At the r²SCANh level, LaAuO₂ (R3̄m) shows a static dielectric constant of 12.4.
At the HSEsol level, Mg3Te2Se2 (P21/c) shows a static dielectric constant of 9.3.
At the r2SCAN level, Ba3La4O9 (R3) shows a static dielectric constant of 29.1.
According to r2SCAN, Hf₃ZrO₈ (P4̄2m) has a static dielectric constant of 94.2.
At the r²SCAN+rVV10 level, InGeSiP (Pmn2₁) shows a static dielectric constant of 13.1.
Experiment gives AgCl (Fm-3m) a static permittivity of 12.3 (at 2 MHz). At the r2SCAN level, AgCl (P6₃/mmc) shows a static dielectric constant of 8.7.
In experiments on SrTa2O6 (phase not stated), the static permittivity is 110. According to r²SCANh, SrTa₂O₆ (P3̄1m) has a static dielectric constant of 16.0.
At the r²SCAN+rVV10 level, NaLiSn2Br3Cl3 (R3) shows a static dielectric constant of 12.5.
According to r²SCAN+U, with HSE06's ε∞, Cu2V2O7 (P-1) has a static dielectric constant of 10.6.
According to r²SCANh, Mg₄Si₃As₆Te (R3) has a static dielectric constant of 10.1.
According to r2SCAN, La₂Ta₃O₈S₂ (Pnnm) has a static dielectric constant of 23.2.
At the r²SCANh level, TiPoO₄ (C2/c) shows a static dielectric constant of 114.1.